Calculated properties

We ran PBEsol on rhombohedral CaLa2ZrO6 (R-3) and found that its θ_D from the mean sound velocity is 423.5 K.